We ran r2SCAN+U on a (100) slab of TiO2(B) in C2/m (on: cation) and found that its adsorption energy for NH3 bound to a cationic metal or metalloid centre is -1.08 eV.

When a (001) slab of Ti8Nb3SbO26 in P2/m (on: cation) is calculated with r2SCAN+U, the adsorption energy for NH3 bound to a cationic metal or metalloid centre is -1.14 eV.

When the (001) surface of ZnTiO3 in Imma (on: cation) is calculated with r2SCAN+U, the adsorption energy for NH3 bound to a cationic metal or metalloid centre is -1.35 eV.

When a (001) slab of CaGeB2O6 in C2/c is calculated with DFT-r2SCAN (remark: with the NH3 split), the adsorption energy for NH3 bound to a cationic metal or metalloid centre is -1.23 eV.

We ran r2SCAN+U on a (0001) slab of InCrTeO6 in P-31c and found that its adsorption energy for NH3 bound to a cationic metal or metalloid centre is -1.72 eV.

We ran DFT-r2SCAN on a (100) slab of ScSb5O14 in P-1 (on: cation) and found that its adsorption energy for NH3 bound to a cationic metal or metalloid centre is -1.59 eV.

We ran DFT-r2SCAN on a (011) slab of cobalt aluminum oxide CoAlO3 in P21/c (on: cation) and found that its adsorption energy for NH3 bound to a cationic metal or metalloid centre is -1.85 eV.